Ga$_4$N$_3$As (space group Pm), neutral gallium antisite on the arsenic site (Ga$_{As}$), vs. pure elements, 32 atoms/cell by GGA-PBEsol → formation enthalpy 0.47 eV
Cs$_8$AgAu$_3$Bi$_4$ (space group C2/m) by r²SCAN → formation energy -0.52 eV atom⁻¹
LiYPo2 (space group R-3m) by rev-vdW-DF2 → hole conductivity effective mass (directional harmonic mean) 0.268 m_0
LaPdSb$_2$, thin film exposing the (100) face, thickness of about 9 Å, with substitution of the outermost Sb by Sn by GGA-PBEsol (remark: doubtful) → DOS near E$_F$ (about ±0.2 eV) 0.505 states/eV per atom
MnFeB2 (space group Amm2), (010) surface, 5.8 Å film by HSE → calculated electronic band gap 0.00 eV
NbMo$_4$(101) surface (space group I4/m), 8.6 Å thick by HSE → calculated electronic band gap 0.00 eV
Mo$_3$Ni (space group Pm$\bar{3}$n), tantalum dopant on a molybdenum site (Ta$_{Mo}$), on 1 of 24 sublattice sites by r²SCAN → substitution energy E$_{sub}$ -0.22 eV
nickel trialuminide (space group Pmmm), zinc dopant on a nickel site (Zn$_{Ni}$), on 1 of 8 sublattice sites by BEEF-vdW → DOS near E$_F$ (about ±0.4 eV) 0.385 states/eV per atom